Task: estimate the r2SCAN+rVV10 result for the reaction C-H* + MoO2Cl2 → C-MoO2Cl* + HCl (ligand exchange on a hydrogen-ended surface) on diamond(111), with one H on each top C atom (in-plane supercell area 0.88 nm²).
Answer: Mo-C bond length of the newly formed bond in the product 2.25 Å